Crystal & Space group & Method & Remark & Lattice constant a [Å] & Lattice constant c [Å] \\
\hline
TiVMo$_{2}$O$_{6}$ & R3 & r2SCAN meta-GGA & doubtful: the cells may differ in a second way, such as a distortion that only some of them made, so their differences needn't come from the stated change & 5.022 & 14.75 \\